At the r2SCAN level, monoclinic HfTeO<sub>5</sub> (C2/c) shows a Hf-site V<sub>zz</sub> of -32.5 ×10²¹ V/m², an EFG asymmetry parameter η at the Hf site of 0.20, a magnitude of the Hf quadrupole coupling constant of 2646 MHz, a Hf NQR frequency ν<sub>NQR</sub> (highest line) of 565 MHz, a Te-site V<sub>zz</sub> of 20.8 ×10²¹ V/m² and an EFG asymmetry parameter η at the Te site of 0.60.

According to r2SCAN, tetragonal Ir<sub>9</sub>CoFe<sub>2</sub> (P4/mmm) (remark: metallic, and in good metals electrons carry most of the heat) has a B/G ratio of 1.77, a longitudinal acoustic velocity of 5.32 km/s, a transverse wave speed c<sub>T</sub> of 3.02 km/s, a Debye-averaged speed of sound of 3.36 km/s, a Debye temperature of 418 K and a glass limit of κ<sub>lat</sub> of 1.1 W m-1 K-1.

According to r2SCAN, monoclinic Ba<sub>5</sub>As<sub>3</sub>O<sub>12</sub>S (P2<sub>1</sub>/m) has a formation energy per atom of -2.41 eV/atom.

According to r2SCAN, tetragonal Al<sub>6</sub>AuEu (P4/mmm) has a number of interstitial electrons per formula unit of 0.55.

At the r2SCAN level, tetragonal Rh<sub>5</sub>Ta<sub>4</sub> (I4/mmm) shows a product of resistivity and electron mean free path along the least favourable axis of 19.4 ×10⁻¹⁶ Ω m².

According to r2SCAN, rhombohedral LuO<sub>3</sub>H<sub>3</sub> (R-3) has a hole effective mass in the ab plane of 3.0 mₑ and a hole mass parallel to the c-axis of 3.0 mₑ.

According to r2SCAN, orthorhombic CuRhTi (Pnma) has a DOS at the Fermi level of 0.59 per eV per atom.

At the r2SCAN level, tetragonal Cr<sub>2</sub>Na<sub>2</sub>As<sub>2</sub>H (I4/mmm) shows a total magnetic moment per atom of 0.00 μB/atom.

According to r²SCAN+rVV10 shifted to the HSE06 gap, tetragonal ordered Mg<sub>0.25</sub>Zn<sub>0.75</sub>Te (I-42m) has a long-wavelength limit of the optical refractive index n<sub>∞</sub> of 2.61, a high-frequency relative permittivity of 6.79, a refractive index at 589 nm of 2.84, an optical birefringence (λ → ∞) of 0.002, a birefringence at 589 nm of 0.001 and a lowest photon energy with direct absorption coefficient α<sub>dir</sub> ≥ 1 μm⁻¹ of 2.49 eV.

According to r2SCAN, orthorhombic IrZrP (Pnma) has a C<sub>11</sub> of 321 GPa, a C<sub>12</sub> of 191 GPa, a C<sub>13</sub> of 161 GPa, a C<sub>22</sub> of 348 GPa, a C<sub>23</sub> of 148 GPa and a C<sub>33</sub> of 423 GPa.

At the r2SCAN level, tetragonal AuCu<sub>2</sub>Pt (P4/mmm) shows a C<sub>abs</sub>/V of a small sphere in water (400–700 nm) of 19 μm²/μm³ and a C<sub>abs</sub>/V of a small sphere in water (700–1350 nm) of 4.4 μm²/μm³.

At the HSE06 level, orthorhombic SnCuLaTeSe<sub>2</sub> (Cmcm) shows a calculated E<sub>g</sub>^dir of 1.66 eV, a calculated E<sub>g</sub> (with SOC) of 1.34 eV and a calculated min. direct gap (incl. SOC) of 1.57 eV.

According to r²SCAN+rVV10, orthorhombic CdBaS<sub>2</sub> (Pnma) has an electron effective mass for density of states calculations of 0.34 mₑ, a conduction-band effective DOS at 300 K of 4.9e+18 cm^-3, a splitting between the lowest and second-lowest conduction bands of 0.24 eV, an effective mass of a hole (m*<sub>h</sub>) of 0.98 mₑ, a valence-band density-of-states effective mass of 1.9 mₑ and an effective density of states in the valence band at 300 K of 6.7e+19 cm^-3.

At the r2SCAN level, the 99Ru Mössbauer spectrum of rhombohedral RuCo<sub>3</sub>Sc<sub>2</sub> (R-3m) shows a δ<sub>IS</sub> (Ru, rel. to Ru metal) of 0.23 mm/s, a Ru quadrupole coupling constant of -0.46 mm/s, a Ru-site V<sub>zz</sub> of -5.95 ×10²¹ V/m² and an EFG asymmetry parameter η at the Ru site of 0.00.

According to r2SCAN, orthorhombic Ni<sub>3</sub>CaBaGe<sub>2</sub> (Pmma) has a number of electrons in occupied 5p states per Ba atom of 6.0, a centroid of the occupied Ba 5p PDOS (E<sub>F</sub> = 0) of -13.60 eV, a number of electrons in occupied 3d states per Ni atom of 9.0, a centroid of the occupied Ni 3d PDOS (E<sub>F</sub> = 0) of -1.81 eV, a number of electrons in occupied 4s states per Ge atom of 1.6 and a centroid of the occupied Ge 4s PDOS (E<sub>F</sub> = 0) of -8.87 eV.

According to r²SCAN+rVV10, CsTlSiSe2S (C2/m) has an effective electron mass m*<sub>e</sub> (∥ [10−1]) of 0.68 mₑ, an electron mass 20° off the ab-plane normal of 1.2 mₑ and an electron m* (∥ b) of 1.4 mₑ.